Compound, Space group, System, Functional, Remark, Result
Li₄CoTeO₆, C2, (111̄) surface, DFT-r2SCAN, may be polar, surface energy σ 0.93 J/m^2
Li₂Ca₂Si₅O₁₃, P1̄, -, DFT-r2SCAN, -, mean atomic volume 12.2 Å3/atom
SrAg2GeSe4, I222, -, r2SCAN+rVV10, -, computed E_gap 0.24 eV
CaBi₄S₇, C2/m, (101) surface, r2SCAN+rVV10, -, surface energy σ 0.47 J/m^2
Fe8Ga2Ge, C2/m, (20-1) surface, DFT-r2SCAN, -, work function Φ 4.56 eV
triclinic NiV₂O₆, -, -, DFT-HSE06, without scattering by spins, "lattice thermal conductivity along the a axis at 300 K from the Boltzmann transport equation with HSE06 4.61 W/m-K; κL along b at 300 K (BTE, HSE06) 4.34 W/m-K; lattice thermal conductivity along the c axis at 300 K (BTE, HSE06) 4.56 W/m-K; direction-averaged LTC in the isotopically pure limit at 300 K (phonon BTE at the HSE06 level) 4.46 W/m-K; HSE06 BTE lattice thermal conductivity κL in the best-conducting direction at 300 K 5.52 W/m-K"
Dy₂Cr₂Fe₁₂Al₃, R3̄m, (011̄2) surface, DFT-r2SCAN, -, surface energy σ 1.78 J/m^2
TlAgS, Pnma, -, perturbation theory for the dielectric response (r2SCAN), -, optical dielectric constant entering the Fröhlich polaron model 11.84